Calculated properties

GaAl₂As₃ (112̄0) surface (P3m1), d_slab = 4.0 Å / PBE / EA: 3.5 eV
Ga₃PSb₂ (100) surface (I4̄m2), d_slab = 4.2 Å / PBEsol+D3 / EA: 4.2 eV
1T-SnSe₂, freestanding sheet, layer count 2 / HSE03 / EA: 5.2 eV [observed: SnSe2 (P-3m1): electron affinity 5.18 eV (n-type)]
Li₄WO₄ (101) surface (I4/m), d_slab = 5.9 Å / PBE / EA: 2.3 eV